compound, system, theory, remark, smallest-magnitude principal value of the ¹³⁹La hyperfine tensor [MHz], intermediate-magnitude principal value of the ¹³⁹La hyperfine tensor [MHz], eigenvalue of the ¹³⁹La hyperfine interaction tensor with the largest absolute value [MHz]
hexagonal La2O3, "Zn substitutional on La, charge -2, spin 1/2, about Cs symmetry, nucleus: La with 7 O at 2.39 to 2.73 Å, 5.54 Å from the atom with the most spin", HSE, this charge is never the stable one; the isotropic part lacks core polarization, 25.4, 25.9, 28.4